MnGa15As15Se (Cm) by r2SCAN => atomic volume 23.0 A^3/atom
SiB₂O₅ (P2₁2₁2₁, No. 19) by r2SCAN => atomic volume 8.7 A^3/atom
InZr3S6 (P-31m) by r2SCAN => atomic volume 27.0 A^3/atom
Cu2SbTe2 (R-3m) by r2SCAN => atomic volume 26.8 A^3/atom
Ba₉W₇O₂₇ (R3̄m, No. 166) by r2SCAN => atomic volume 13.9 A^3/atom
Rh₂Pd₅Au₆Hg₂Cd₁₂ (Cmmm, No. 65) by PBEsol => atomic volume 17.5 A^3/atom
MgVO₂ (R3̄m, No. 166) by HSE06 => atomic volume 9.6 A^3/atom
Ni₃Si₅P (P3m1, No. 156) by r2SCAN => atomic volume 13.2 A^3/atom
CsAuSn₁₅Te₁₅ (P1, No. 1) by r2SCAN => atomic volume 33.6 A^3/atom
Y₂PtGe₆ (Cmce, No. 64) by r2SCAN => atomic volume 19.8 A^3/atom
MoTe₆O₆F₃₀ (P1̄, No. 2) by r2SCAN+rVV10 => atomic volume 13.3 A^3/atom
Ca₁₅Sn₁₆RuO₄₈ (R3, No. 146) by B3LYP => atomic volume 13.6 A^3/atom
MgCd₃TeS₃ (P3m1, No. 156) by r2SCAN+rVV10 => atomic volume 26.6 A^3/atom
Ca₃Zr₅O₁₃ (P1̄, No. 2) by r2SCAN => atomic volume 13.5 A^3/atom
Na₃Ni₂O₆ (C2/m, No. 12) by r2SCAN => atomic volume 10.1 A^3/atom
Sc₂Sn₂Ta₂N₃ (P3̄m1, No. 164) by r2SCAN => atomic volume 15.4 A^3/atom